Q: What does r²SCAN+rVV10 give for the reaction HfCp(NMe2)3 → C11H22HfN3* + H* (by C-H scission; HfCp(NMe2)3 = (cyclopentadienyl)tris(dimethylamido)hafnium) at a full inhibitor layer of butanal (bound by butanal → C4H7O* + ½ H2; 3.8 per nm²), less one molecule per cell, on clean Ru(0001) (1.57 nm² cell)?
A: The Bader net atomic charge of the reacting Ru at the saddle point is 0.08 e, the Bader net atomic charge of the reacting C at the saddle point is 0.23 e and the Bader net atomic charge of the reacting H at the saddle point is -0.06 e.